hydroxylated hexagonal La2O3(0001), with 10.0 OH per nm², surface O atom (bonded to 5 La; 3.3 Å below the adsorbate-free surface's top heavy atom) beside the adsorbed product of the step O-H* + AlCl3 → O-AlCl2* + HCl, coverage 0.83 per nm² / r²SCAN ΔSCF on r²SCAN+rVV10 geometries (remark: its lab check passed, but had no case like this; one of several forms of this termination; the surface is metastable, as it has a lower form; the substrate's O line converged slowly; the product may have lower forms; a little less sure, as it converged slowly) / O 1s BE shift from the substrate signal -0.47 eV / relaxation contribution to the O 1s chemical shift with respect to the substrate peak -0.15 eV
a-InGaZnO (In:Ga:Zn = 5:1:6), O atom (neighbours Zn at 1.97 Å (which has 5 O), Zn at 1.99 Å (5 O), Zn at 2.01 Å (5 O), In at 2.17 Å (5 O); 2.9 Å from the defect) at an O vacancy holding one H (charge 0; as H on metal; the missing O was bonded to 1 In, 1 Ga and 2 Zn; nearest metals Ga at 1.6 Å, In at 2.0 Å, Zn at 2.6 Å, Zn at 2.7 Å and Zn at 2.7 Å) / r²SCAN (remark: a learned potential made the glass; it may ionize in a larger cell; this form is never the stable one in HSE06) / atomic s spin population ρ_s in the PAW sphere 0.005 electrons / α minus β p-electron population in the atom's PAW sphere 0.055 electrons